| formula | functional | remark | result |
|---|---|---|---|
| ZnTe doped to 10^19.4 cm⁻³ with sodium and grown at 300 °C with the anion chemical potential a fraction 1 of the way from the anion-poor to the anion-rich limit | Our DFT code (r2SCAN) | - | log₁₀ of the free-hole density nh in cm⁻³ 18.38; common logarithm of the compensating charge per cubic centimetre 15.52; supersaturation Δμ 0.474 eV |
| CdTe doped to 10^16.9 cm⁻³ with phosphorus and grown at 650 °C with the anion chemical potential a fraction 1 of the way from the anion-poor to the anion-rich limit | VASP (PBEsol) | - | log₁₀ of the free-hole density nh in cm⁻³ 17.54; acceptor energy level 0.0498 eV; common logarithm of the compensating charge per cubic centimetre 12.53; supersaturation Δμ 0.0376 eV |
| 4H-SiC, doped with 10^17 cm⁻³ Al, grown at 1400 °C with anion share 1 | Our DFT code (r2SCAN) | - | log₁₀ of the free-hole density nh in cm⁻³ 16.73; supersaturation Δμ -1.55 eV |
| CuI grown at 350 °C and anion share 0.35 with Li and Ag doping concentrations of 10^20.7 and 10^19.5 cm⁻³ | VASP (PBEsol with hybrid band edges) | - | log₁₀ of the free-hole density nh in cm⁻³ 18.52; acceptor energy level 0.150 eV; common logarithm of the compensating charge per cubic centimetre 18.53; log₁₀ of the solubility C_sol in cm⁻³ 21.43; supersaturation Δμ -0.0908 eV |
| GaP + 10% GaAs (dopants: Be 10^19.6/cm³ and Te 10^19.5/cm³, growth conditions: 1000 °C and anion share 0.45) | VASP (PBEsol with hybrid band edges) | - | log₁₀ of the free-hole density nh in cm⁻³ 18.90; log₁₀ of the solubility C_sol in cm⁻³ 20.26; supersaturation Δμ -0.274 eV |
| zinc-doped GaAs with a dopant concentration of 10^19.65 cm⁻³, annealed at 400 °C after growth at 900 °C, an anion share of 0.5 and a hydrogen partial pressure of 10^−1 bar | HSE (33% exact exchange) defect energies in mass action | - | log₁₀ of the free-hole density nh in cm⁻³ 19.65; common logarithm of the compensating charge per cubic centimetre 16.05; log₁₀ of the solubility C_sol in cm⁻³ 20.09; supersaturation Δμ -0.221 eV |
| InAs-based alloy (GaAs fraction: 47%, dopant: Zn, doping level: 10^17.98/cm³, growth temp.: 700 °C, anion share: 0.58) | VASP (PBEsol with hybrid band edges) | - | log₁₀ of the free-hole density nh in cm⁻³ 17.92; acceptor energy level 0.0190 eV; common logarithm of the compensating charge per cubic centimetre 14.84; log₁₀ of the solubility C_sol in cm⁻³ 20.11; supersaturation Δμ -0.694 eV |
| silicon containing 10^20.62 gallium atoms per cm³ and grown at 900 °C | Our DFT code (r2SCAN) | - | log₁₀ of the free-hole density nh in cm⁻³ 20.62; supersaturation Δμ 0.284 eV |
| cubic BN doped with beryllium to a concentration of 10^18.7 cm⁻³ and annealed at 575 °C after growth at 1700 °C, anion share 1 and a hydrogen pressure of 10^−3.5 bar | HSE06 (33% exact exchange in cubic BN) defect energies in mass action | hydrogen from H2 or its compound with the anion, whichever gives it the lower chemical potential | log₁₀ of the free-hole density nh in cm⁻³ 17.40; supersaturation Δμ 0.0265 eV |
| GaP, doped with 10^16.75 cm⁻³ Mg, grown at 1000 °C with anion share 0.8 and 10^−1 bar of hydrogen, annealed at 550 °C | VASP (PBEsol with hybrid band edges) | - | log₁₀ of the free-hole density nh in cm⁻³ 16.71; acceptor energy level 0.0392 eV; common logarithm of the compensating charge per cubic centimetre 15.51; log₁₀ of the solubility C_sol in cm⁻³ 18.48; supersaturation Δμ -0.817 eV |
| ZnTe + 11% ZnSe (dopants: Li 10^20.35/cm³ and Al 10^20.2/cm³, growth conditions: 1000 °C and anion share 0.8) | HSE (33% exact exchange) defect energies in mass action | - | log₁₀ of the free-hole density nh in cm⁻³ 18.71 |
| Al/Ge co-doped 4H-SiC (N_Al = 10^18.1 cm⁻³, N_Ge = 10^19.8 cm⁻³, T_growth = 2100 °C, anion share = 1) | VASP (PBEsol with hybrid band edges) | - | log₁₀ of the free-hole density nh in cm⁻³ 16.04; common logarithm of the compensating charge per cubic centimetre 14.75; supersaturation Δμ -0.436 eV |
| ZnTe doped to 10^17.75 cm⁻³ with antimony and grown at 1000 °C with the anion chemical potential a fraction 0.2 of the way from the anion-poor to the anion-rich limit | Our DFT code (r2SCAN) | - | log₁₀ of the free-hole density nh in cm⁻³ 18.07; common logarithm of the compensating charge per cubic centimetre 12.96; supersaturation Δμ -0.967 eV |
| 4H-SiC, doped with 10^17 cm⁻³ Ga, grown at 1200 °C with anion share 1 | VASP (PBEsol with hybrid band edges) | - | log₁₀ of the free-hole density nh in cm⁻³ 14.43; acceptor energy level 0.454 eV; supersaturation Δμ -0.0796 eV |
| SnS + 50% SnSe (dopants: Na 10^19.1/cm³ and Cl 10^16.3/cm³, growth conditions: 625 °C and anion share 1) | VASP (PBEsol with hybrid band edges) | - | log₁₀ of the free-hole density nh in cm⁻³ 19.66; common logarithm of the compensating charge per cubic centimetre 16.19; log₁₀ of the solubility C_sol in cm⁻³ 20.38; supersaturation Δμ -0.164 eV |
| (Mg, Te) co-doped GaP–45% GaAs (10^18.5 cm⁻³ Mg, 10^18.2 cm⁻³ Te) annealed at 500 °C after growth at 1000 °C in 10^−2 bar of hydrogen at anion share 0.78 | VASP (PBEsol with hybrid band edges) | - | log₁₀ of the free-hole density nh in cm⁻³ 18.16; log₁₀ of the solubility C_sol in cm⁻³ 18.91; supersaturation Δμ -0.203 eV |
| niobium-doped WSe2 with a dopant concentration of 10^20.7 cm⁻³, grown at 1100 °C with anion share 0.35 and a hydrogen partial pressure of 10^0 bar | HSE06 defect energies with mass action | - | log₁₀ of the free-hole density nh in cm⁻³ 20.69; log₁₀ of the solubility C_sol in cm⁻³ 21.05; supersaturation Δμ -0.232 eV |
| MgTe with 48% ZnTe, doped with 10^17.3 cm⁻³ Li, grown at 500 °C with anion share 1 | VASP (PBEsol with hybrid band edges) | - | log₁₀ of the free-hole density nh in cm⁻³ 14.88; common logarithm of the compensating charge per cubic centimetre 16.98; supersaturation Δμ -0.318 eV |
| SnSe doped to 10^19.9 cm⁻³ with sodium and grown at 700 °C with the anion chemical potential a fraction 1 of the way from the anion-poor to the anion-rich limit | Our DFT code (r2SCAN) | - | log₁₀ of the free-hole density nh in cm⁻³ 20.43; acceptor energy level 0.00104 eV; supersaturation Δμ -0.245 eV |
| germanium containing 10^19.6 gallium atoms per cm³ and grown at 750 °C | VASP (PBEsol) | - | log₁₀ of the free-hole density nh in cm⁻³ 19.60; acceptor energy level 0.00790 eV; supersaturation Δμ -0.766 eV |
| SnS doped to 10^17.5 cm⁻³ with sodium and grown at 350 °C with the anion chemical potential a fraction 1 of the way from the anion-poor to the anion-rich limit | VASP (PBEsol with hybrid band edges) | - | log₁₀ of the free-hole density nh in cm⁻³ 18.62; supersaturation Δμ -0.474 eV |
| ZnTe, doped with 10^16.7 cm⁻³ Cu, grown at 900 °C with anion share 0.75 | VASP (PBEsol) | - | log₁₀ of the free-hole density nh in cm⁻³ 18.96; acceptor energy level 0.0622 eV; common logarithm of the compensating charge per cubic centimetre 12.6; log₁₀ of the solubility C_sol in cm⁻³ 20.39; supersaturation Δμ -1.21 eV |
| SnSe grown at 300 °C and anion share 1 with K and Pb doping concentrations of 10^18.52 and 10^18.4 cm⁻³ | Our DFT code (r2SCAN) | - | log₁₀ of the free-hole density nh in cm⁻³ 19.38; acceptor energy level 0.00177 eV; log₁₀ of the solubility C_sol in cm⁻³ 17.52; supersaturation Δμ 0.116 eV |
| WS2 with 12% WSe2, doped with 10^20.6 cm⁻³ Nb, grown at 1000 °C with anion share 0.75 | Our DFT code (r2SCAN) | - | log₁₀ of the free-hole density nh in cm⁻³ 20.60; acceptor energy level 0.106 eV; supersaturation Δμ -0.153 eV |